At the DFT (PBEsol) level, ZnSnGe₂O₆ in No. 15 shows a lattice constant a of 10.93 Å, a lattice constant b of 10.16 Å, a lattice constant c of 5.615 Å, a density of 4.804 g/cm³, a mean distance to the nearest neighbour of 1.808 Å and a β of the conventional cell of 109.5 °.

At the r2SCAN meta-GGA level, SrNiCuSi in R3m shows a lattice constant a of 4.056 Å, a lattice constant c of 15.91 Å, a density of 5.228 g/cm³, a mean distance to the nearest neighbour of 2.523 Å and a shortest distance between two atoms of 2.350 Å.

At the r2SCAN meta-GGA level, a neutral N monovacancy (site 6 of 6) in HfZr₄TiN₆ (hafnium zirconium titanium nitride) in No. 156 (vs. pure elements, 36 atoms/cell) (remark: doubtful) shows a formation energy of 3.60 eV.

According to DFT (PBEsol), a Hf-on-Zr substitution in ZrMoO₄ (zirconium molybdenum oxide) in No. 141 (1 of 4 replaced) has a computed gap between filled and empty levels of 0.624 eV.

According to HSE06 hybrid DFT, Li2TlAsSe3S in Cm has a formation energy of -0.68 eV per atom.

According to WC, Cs₂NbI₆ (cesium niobium iodide) in No. 225 has a formation energy of -1.32 eV per atom.

According to HSE06 hybrid DFT, the (101) surface plane of Y-Sc compound Y₄Sc₃ in No. 139 (3.4-Å-thick slab) (remark: doubtful: it includes the strain energy of another functional's geometry) has a surface energy of 1.14 J/m².

According to HSE06 hybrid DFT, a P-on-C substitution in Zr₂TiC (zirconium titanium carbide) in No. 187 (1 of 8 replaced) (remark: doubtful: the average over energy may be far from the value at the Fermi level itself, and can even change the other way) has a density of states within about 0.4 eV of the Fermi level of 0.560 states/eV per atom.